crystal & space group & theory & volume [Å³ per atom] \\
\hline
manganese nickel germanide (Mn$_2$NiGe$_2$) & P-6m2 & r²SCAN & 14.8 \\
ruthenium tungsten oxide (Ru$_2$WO$_7$) & P2$_1$ & r2SCAN+rVV10 & 11.0 \\
Cu2Te & R-3m & r2SCAN+rVV10 & 19.7 \\
molybdenum arsenide (Mo$_3$As$_5$) & P-6m2 & r2SCAN+rVV10 & 17.7 \\
W3Co2Al & P-1 & r²SCAN & 13.6 \\
zirconium germanide (Zr$_2$Ge$_3$) & Immm & r²SCAN & 18.6 \\
strontium molybdenum oxide (Sr$_2$MoO$_5$) & C2/m & r²SCAN & 13.4 \\
aluminum tantalum nitride (AlTa$_3$N$_6$) & C2/m & r2SCAN+rVV10 & 12.1 \\
Zn$_2$OS & I-42d & r²SCAN & 15.2 \\
VFe$_3$SeS$_3$ & Cc & r2SCAN+D4 & 15.4 \\
tantalum silver zinc germanide (Ta$_{10}$Ag$_{10}$Zn$_{17}$Ge$_4$) & P4/m & r²SCAN & 15.8 \\
GeSi$_2$N$_4$ & P2$_1$/m & r²SCAN & 11.0 \\